DFT results

We ran MS1 on Cu3Ge (Pm-3m) (+2.25% shear strain between [001] and [110]) and found that its calculated bandgap is 0.00 eV.
We ran M11 on Rb2CdSnTe4 (No. 121) and found that its calculated bandgap is 5.52 eV.
We ran r2SCAN meta-GGA on Sc4RuRh (No. 97) (P = 4 GPa) and found that its calculated bandgap is 0.00 eV.
When unstrained BeS (F-43m) is measured, the band gap is 5.5 eV. We ran GGA-PBEsol on zinc-blende BeS (F-43m) (+2% biaxial strain in the (001) plane, other dimensions held) and found that its calculated bandgap is 2.84 eV.
Experiment gives unstrained CdSiP2 (I-42d) a band gap of 2.2 eV. We ran OFR2 on cadmium silicon phosphide chalcopyrite (biaxial ε_∥ = -1.5%, (001) plane) and found that its calculated bandgap is 1.58 eV.
When Pd4Cu (I4/m) is calculated with GGA-PBEsol, the calculated bandgap is 0.00 eV.
When GaAl3P2As2 (Amm2) (-2.4% biaxial strain in the (010) plane) is calculated with HISS, the calculated bandgap is 2.03 eV.
When CdHg3Te4 (No. 121) (+2% (100) biaxial strain, out-of-plane dimension fixed) is calculated with DFT-LDA, the calculated bandgap is 0.00 eV.
We ran evGW@r²SCAN on Ge2Sb4SeTe7 (Pm) (remark: doubtful) and found that its calculated bandgap is 0.41 eV.
When V10CuAu (C2/m) (+4.5% shear strain between [010] and [100]) is calculated with GGA-PBEsol, the calculated bandgap is 0.00 eV.
We ran mBJ on Ba3Sr2CaO6 (No. 5) and found that its calculated bandgap is 4.02 eV.
When NbCrPt6 (No. 187) is calculated with DFT-LDA, the calculated bandgap is 0.00 eV.
When Ba2MgCdAs4 (I-4m2) (on the lattice of Ba2MgZnAs4) is calculated with HSE06 hybrid DFT, the calculated bandgap is 0.24 eV.
When Co2NiCu (No. 11) (under uniaxial strain of -3% in the [100] direction) is calculated with PBEsol+DMFT, the calculated bandgap is 0.00 eV.
When Sn2CdZnSe4 (No. 121) is calculated with GGA-PBEsol (remark: doubtful: the gap is so narrow that the bands may be crossed or inverted), the calculated bandgap is 0.12 eV.
Measurements on HfO2 (amorphous) find a band gap of 5.7 eV (electron energy loss spectroscopy). When t-hafnia is calculated with HSE12, the calculated bandgap is 6.85 eV.
We ran HSE06 hybrid DFT on CsKTeF6 (No. 149) (strained +3.6% in shear between [0001] and [11-20]) and found that its calculated bandgap is 5.38 eV.
We ran HSE06 hybrid DFT on BaSrSc4O8 (No. 216) and found that its calculated bandgap is 5.03 eV.
Experimentally, VC0.5 (alloy, orthorhombic, Pbcn) has a band gap of 0 eV (a metal, no gap). When divanadium carbide (No. 140) is calculated with rev-vdW-DF2, the calculated bandgap is 0.00 eV.
When D1a WNi4 (biaxial ε_∥ = -1.5%, (110) plane) is calculated with r2SCAN meta-GGA, the calculated bandgap is 0.00 eV.
We ran r²SCAN-L on Hf3Mn3Ru4Ir2 (No. 123) and found that its calculated bandgap is 0.00 eV.
When C8H4N2 (No. 14) (P = 2 GPa) is calculated with SCC-DFTB+LJ (tight binding), the calculated bandgap is 3.92 eV.
When carbon dioxide (No. 136) (initial structure: P42/mnm) is calculated with B1WC, the calculated bandgap is 8.28 eV.
When C5H8F4N2O (No. 15) (biaxial ε_∥ = -0.75%, (001) plane) is calculated with HSE06+D3(BJ), the calculated bandgap is 6.44 eV.